Simulation summary

Crystal  Space group  Method  Remark  Magnetic moment per atom [μB per atom]  measured
AgRuCoScSr  #156  r²SCAN  the magnetic order is undecided  0.2  -
ThFe3MnBi3O12  #146  r²SCAN  -  0.0  -
Cr2SnSe5  C2/m  r2SCAN+rVV10  -  0.0  -
TaWMn3Ge  P63mc  r²SCAN  the magnetic order is undecided  0.0  -
Ti2SeS2  #2  r2SCAN+rVV10  -  0.0  -
TaCO4  #166  r2SCAN+rVV10  -  0.0  -
WVSi2  #31  r²SCAN  -  0.0  -
WFeBi2  P-3m1  r2SCAN+rVV10  -  0.0  -
Cu2Ca2O5  #33  r²SCAN  -  0.0  -
AlNa2BO4  #14  r²SCAN  -  0.0  -
CoAg2Ge2Te5  #147  r2SCAN+rVV10  -  0.0  -
Au3Ag5Si2  #11  r²SCAN  -  0.0  -
Al4Fe4Si  #83  r²SCAN  -  0.0  -
FeHfSi3  #38  r²SCAN  -  0.1  -
Zr2SiN4  #62  r²SCAN  -  0.0  -
GeIrO3  #164  r²SCAN  -  0.0  -
Sc2PdSrO6  #193  r²SCAN  -  0.0  -
Au2FeZr5  #99  r²SCAN  the magnetic order is undecided  0.1  -
Al2TeO6  #162  HSE06  -  0.0  -
NiSr4O5  #47  r2SCAN+U  -  0.0  -
ThNiBa2O6  #166  r²SCAN  -  0.0  -
AlZn3As3  #10  r2SCAN+rVV10  -  0.0  -
ScAuMgSiS4  #14  r2SCAN+rVV10  -  0.0  -
Ru2Ca5N6  #15  r²SCAN  -  0.0  -
MgCa3Se4  #221  r2SCAN+rVV10  -  0.0  -
CuCoVTiCa  #164  r²SCAN  the magnetic order is undecided  0.2  -
Nb3TiYCa3O12  #7  r²SCAN  -  0.0  -
Fe3GdSi2  #194  r²SCAN  -  0.2  -
nickel ferrite (NiFe2O4)  #51  r2SCAN+U  -  0.0  NiFe2O4 (inverse spinel, Fd-3m): saturation moment per atom = 0.329 μB (extrapolated to 0 K)
Si2Sb2Te  #11  r2SCAN+rVV10  -  0.0  -
Sc2Zn2S5  #12  r2SCAN+rVV10  -  0.0  -
Ga2Ni2O5  #5  r2SCAN+U  the magnetic order is undecided  0.1  -